First-principles data

We ran r2SCAN+U+rVV10 on tetragonal Fr3MnBr5 (I4/mcm) and found that its calculated band gap is 3.96 eV.